Simulation summary

Formula & Space group & Case & Theory & Bulk modulus [GPa] \\
\hline
BeZnSeTe & Ima2 & - & PET-OMAD-S (machine-learned potential) & 60 \\
Co$_3$PtGe$_4$ & #12 & cell parameters taken from Co$_3$NiGe$_4$ & SevenNet-0 (machine-learned potential) & 187 \\
MgPd$_5$Cu$_2$ & #139 & - & DFT-PBEsol & 166 \\
Zr$_8$Ir$_5$RhNi$_2$ & #8 & - & PET-OMat-S (machine-learned potential) & 160 \\
Ti8Ni3Ag & P4/mmm & - & PET-OMat-S (machine-learned potential) & 128 \\
La8In6AlTl & Fmm2 & - & PET-MAD-S 1.6 (machine-learned potential) & 54 \\
Fe$_8$Co & #139 & - & EAM (force field) & 173 \\
TlMgSbBr6 & P-31c & - & DFT-PBEsol & 17 \\
NaLa$_2$TlSe$_3$S & #12 & C2/m-ordered, unlike-pair fraction 50% & PET-MAD-S 1.6 (machine-learned potential) & 36 \\
TaTi$_6$ & #139 & - & DFT-PBEsol & 121 \\
Ca$_2$LaBiO$_6$ & #148 & - & MACE-MPA-0+D3(BJ) (machine-learned potential) & 110 \\
AgAlSiS$_4$ & #82 & - & PET-OMAD-S (machine-learned potential) & 45 \\